Computed values

alpha-quartz silica, nitrogen–copper complex (N_O–Cu_i), charge +2, spin 1, about C1 symmetry, nucleus: O with 2 Si at 1.59 to 1.63 Å, 2.61 Å from the atom with the most spin; DFT-HSE06; ¹⁷O principal hyperfine coupling constant (smallest in magnitude): -3.19 MHz; ¹⁷O A-tensor eigenvalue of intermediate magnitude: -3.51 MHz; ¹⁷O HFC principal value Aii (greatest in magnitude): -15.0 MHz; A_iso^core(¹⁷O): 3.11 MHz